First-principles data

* Ga5P4As (R3m), +1.6% uniaxial strain along [1-100]: GFN1-xTB (tight binding) energy relative to the unstrained structure 1.755 meV per atom, applied uniaxial stress (σ > 0 for tension) 1.545 GPa
* silver(I) nitrite (AgNO2) (No. 44), -1.2% uniaxial strain parallel to [100]: PET-MAD-S 1.6+D3(BJ) (machine-learned potential) energy relative to the unstrained structure 0.053 meV per atom, applied uniaxial stress (σ > 0 for tension) -0.135 GPa
* Ga2AlAs3 (No. 156), +2.4% (0001) biaxial strain: GGA-PBEsol energy relative to the unstrained structure 12.34 meV per atom, average in-plane normal stress (+ tensile, − compressive) 3.482 GPa
* BaYCu2O5 (No. 123), -0.75% (001) biaxial strain: PET-OMAD-S (machine-learned potential) energy relative to the unstrained structure 1.447 meV per atom, average in-plane normal stress (+ tensile, − compressive) -2.581 GPa